## dissociative attachment of an electron to an isolated Bi(SiH3) molecule yielding SiH3⁻ and atomic Bi
B2GP-PLYP-D3(BJ)//ωB97X-D3(BJ) results
remark: not checked against measurements
Eth (thermochemical, 0 K): 0.77 eV

## gas-phase electron-impact dissociative ionization SnHCl3 + e⁻ → H⁺ + SnCl3 + 2e⁻
B2GP-PLYP-D3(BJ)//ωB97X-D3(BJ) results
remark: not checked against measurements
Eth (thermochemical, 0 K): 16.41 eV